Simulation summary

An H atom (neighbours Zn at 1.76 Å (which has 3 O), In at 1.89 Å (4 O); nearest O at 2.76 and 2.82 Å) at an O vacancy holding one H (charge +1; as H on metal; the missing O was bonded to 2 In, 1 Ga and 1 Zn; nearest metals In at 2.0 Å, Zn at 2.1 Å, Ga at 2.2 Å, In at 2.8 Å and Zn at 3.2 Å) in a-InGaZnO4 was studied in HSE06 on r²SCAN geometries (remark: such values missed their lab check, which had only other elements; a learned potential made the glass), where its quadrupole coupling C_Q of ²H equals 0.048 MHz and its field-gradient asymmetry η equals 0.50.